Crystal	Symmetry	System	Theory	Remark	Result
Al (aluminium)	Fm-3m	isolated [111] nanowire with a diameter of 1.58 nm, made, periodic cell containing 85 atoms	PBEsol on rescaled r2SCAN geometries	this method missed its lab check on elements' work functions	work function 4.02 eV
pseudomorphic Pd on Pt(111)	-	3 monolayers	r2SCAN+rVV10	the slab's magnetism may be an artefact	work function 5.25 eV; shortest bond from the contact layer to a substrate Pt atom 2.76 angstrom; q_Bader per atom (first layer) 0.06 e; magnitude of the Hirshfeld spin population N↑ − N↓ per atom in the top layer 0.40 Bohr magnetons; d-band center (εd) of the topmost layer relative to EF -1.85 eV
CoAl	Pm-3m	free-standing 1.2 nm thick (110) film, 6 atomic layers, with 8.9 O atoms/nm² adsorbed in an ordered layer on the top face	DFT (PBEsol)	this method missed its lab check on elements' work functions	(Φ_top + Φ_bottom)/2 5.40 eV
an adlayer of NH on Rh(111)	-	1.01 nm² cell	rev-vdW-DF2	the surface itself rearranges	eΦ at an adsorbate coverage of 11.9 per nm² 2.43 eV; mean Bader partial charge summed over each adsorbate, at 11.9 adsorbates per square nanometer -0.53 e; eΦ at an adsorbate coverage of 12.9 per nm² 2.33 eV; mean Bader partial charge summed over each adsorbate, at 12.9 adsorbates per square nanometer -0.53 e
W lattice-matched in-plane to an Al(100) substrate	-	3 atomic layers	r2SCAN+rVV10	-	work function 4.67 eV; shortest bond from the contact layer to a substrate Al atom 2.77 angstrom; magnitude of the Hirshfeld spin population N↑ − N↓ per atom in the top layer 0.00 Bohr magnetons; d-band center (εd) of the topmost layer relative to EF 0.01 eV
Os (osmium)	P6_3/mmc	suspended (10-10)-oriented film, 0.47 nm in thickness,, 4 atomic planes, both surfaces ending in Os 0.79 Å above the adjacent plane as cut	DFT (r2SCAN)	this method missed its lab check on elements' work functions	work function 5.07 eV
TaP	I41md	free-standing 0.78 nm diameter [100] nanowire, 10 atoms per repeat, as Ta5P5	RPBE on rescaled r2SCAN geometries	this method missed its lab check on elements' work functions	work function 4.10 eV
initially unpassivated copper (100) surface with hydrogen adsorbed to an areal density of 23.7 atoms/nm²	-	simulation cell with a 1.01 nm² cross-section parallel to the surface	rev-vdW-DF2//r2SCAN+rVV10	a rebuilt layer, which a real surface needn't reach; r2SCAN+rVV10 missed its lab check on level shifts	work function 5.09 eV; work function change relative to the unmodified surface 0.33 eV
an adlayer of NH2 on Al-terminated RuAl(100)	-	1.07 nm² cell	rev-vdW-DF2	-	eΦ at an adsorbate coverage of 0.9 per nm² 3.18 eV; mean Bader partial charge summed over each adsorbate, at 0.9 adsorbates per square nanometer -0.88 e; eΦ at an adsorbate coverage of 3.7 per nm² 2.71 eV; mean Bader partial charge summed over each adsorbate, at 3.7 adsorbates per square nanometer -0.89 e; eΦ at an adsorbate coverage of 5.6 per nm² 2.95 eV; mean Bader partial charge summed over each adsorbate, at 5.6 adsorbates per square nanometer -0.86 e
Pd2Si (dipalladium silicide)	P-62m	suspended (11-20)-oriented film, 0.32 nm in thickness,, thickness: 5 atomic layers, non-equivalent faces, top termination: Pd, cut 0.44 Å above the next Pd layer	RPBE on rescaled r2SCAN geometries	this method missed its lab check on elements' work functions	(Φ_top + Φ_bottom)/2 4.53 eV
pseudomorphic Nb on Au(111)	-	3 monolayers	r2SCAN+rVV10	-	work function 4.77 eV; shortest bond from the contact layer to a substrate Au atom 2.86 angstrom; q_Bader per atom (first layer) 0.38 e; magnitude of the Hirshfeld spin population N↑ − N↓ per atom in the top layer 0.00 Bohr magnetons; d-band center (εd) of the topmost layer relative to EF 0.90 eV
an adlayer of CH on Si-terminated PtSi(011) (axes b < a < c)	-	1.58 nm² cell	rev-vdW-DF2	the surface itself rearranges; the thin slab's top layer has slid	eΦ at an adsorbate coverage of 10.8 per nm² 4.17 eV; mean Bader partial charge summed over each adsorbate, at 10.8 adsorbates per square nanometer -1.35 e
one V atom on freestanding single-layer graphene hosting a DV(555-777) defect	-	adsorption site, 70-atom periodic sheet	r2SCAN+rVV10	-	work function on the adatom side of the sheet 3.73 eV
Ni2Si (dinickel silicide)	Pnma	isolated [001] nanowire with a diameter of 0.48 nm, made, 12-atom Ni8Si4 repeat unit	RPBE on rescaled r2SCAN geometries	this method missed its lab check on elements' work functions	work function 4.55 eV
adlayer of NbCp on Si-terminated NbSi2(10-12)	-	2.05 nm² of surface per periodic cell	rev-vdW-DF2	the surface itself rearranges	eΦ at an adsorbate coverage of 3.4 per nm² 3.88 eV; mean Bader partial charge summed over each adsorbate, at 3.4 adsorbates per square nanometer 0.49 e; eΦ at an adsorbate coverage of 4.9 per nm² 4.17 eV; mean Bader partial charge summed over each adsorbate, at 4.9 adsorbates per square nanometer 0.42 e
C2H4 adlayer on Si-terminated MnP-type RhSi(011) (b < a < c)	-	1.58 nm² of surface per periodic cell	rev-vdW-DF2	a forced packing, past saturation; lies above a mixture of thinner and denser layers in rev-vdW-DF2	eΦ at an adsorbate coverage of 5.7 per nm² 4.01 eV; mean Bader partial charge summed over each adsorbate, at 5.7 adsorbates per square nanometer -0.67 e
pristine W(110)	-	full inhibitor layer of trimethylamine (bound by NMe3 → C3H8N* + ½ H2), surface cell area 1.48 nm², 3.4 molecules nm⁻²	r2SCAN+rVV10	its electronic state is in doubt	work function 2.27 eV
an adlayer of atomic F on Co/Si-terminated CoSi(100)	-	1.17 nm² cell	rev-vdW-DF2	-	eΦ at an adsorbate coverage of 0.9 per nm² 5.03 eV; mean Bader partial charge summed over each adsorbate, at 0.9 adsorbates per square nanometer -0.86 e; eΦ at an adsorbate coverage of 2.6 per nm² 5.53 eV; mean Bader partial charge summed over each adsorbate, at 2.6 adsorbates per square nanometer -0.86 e; eΦ at an adsorbate coverage of 5.1 per nm² 6.36 eV; mean Bader partial charge summed over each adsorbate, at 5.1 adsorbates per square nanometer -0.85 e
Ti lattice-matched in-plane to an Os(0001) substrate	-	3 atomic layers	r2SCAN+rVV10	-	work function 4.41 eV; shortest bond from the contact layer to a substrate Os atom 2.65 angstrom; magnitude of the Hirshfeld spin population N↑ − N↓ per atom in the top layer 1.06 Bohr magnetons; d-band center (εd) of the topmost layer relative to EF 1.33 eV
initially unpassivated molybdenum (110) surface with bromine adsorbed to an areal density of 1.2 atoms/nm²	-	simulation cell with a 0.84 nm² cross-section parallel to the surface	rev-vdW-DF2//r2SCAN+rVV10	r2SCAN+rVV10 missed its lab check on level shifts	work function 4.65 eV; work function change relative to the unmodified surface -0.13 eV
F/Mo5Si3(110) adlayer system with atomic F on the Si termination	-	1.01 nm² of surface per periodic cell	rev-vdW-DF2	-	eΦ at an adsorbate coverage of 8.0 per nm² 6.47 eV; mean Bader partial charge summed over each adsorbate, at 8.0 adsorbates per square nanometer -0.79 e; eΦ at an adsorbate coverage of 9.9 per nm² 6.77 eV; mean Bader partial charge summed over each adsorbate, at 9.9 adsorbates per square nanometer -0.77 e; eΦ at an adsorbate coverage of 11.9 per nm² 6.85 eV; mean Bader partial charge summed over each adsorbate, at 11.9 adsorbates per square nanometer -0.78 e
pseudomorphic Ir on Pt(110)	-	3 monolayers	r2SCAN+rVV10	the program warned about an electronic state; the slab's magnetism may be an artefact	work function 4.88 eV; shortest bond from the contact layer to a substrate Pt atom 2.72 angstrom; q_Bader per atom (first layer) 0.10 e; magnitude of the Hirshfeld spin population N↑ − N↓ per atom in the top layer 0.22 Bohr magnetons; d-band center (εd) of the topmost layer relative to EF -2.15 eV
an adlayer of atomic F on Si-terminated TaSi2(10-12)	-	1.53 nm² cell	rev-vdW-DF2	the surface itself rearranges; at best metastable in rev-vdW-DF2; lies above a mixture of thinner and denser layers in rev-vdW-DF2	eΦ at an adsorbate coverage of 13.8 per nm² 6.06 eV; mean Bader partial charge summed over each adsorbate, at 13.8 adsorbates per square nanometer -0.84 e
RhAl	Pm-3m	free-standing 0.63 nm thick (110) film, 3 atomic layers	DFT (r2SCAN)	this method missed its lab check on elements' work functions	work function 4.81 eV